DFT results

1. SNF [P4̄2₁c], pressure: 1 GPa: rVV10 lowest optical phonon at the zone centre (negative if imaginary) 54.62 cm⁻¹
2. Ti-Ta-W compound TiTa₂W₃ [Cmm2]: HISS+SOC theoretical band gap 0.00 eV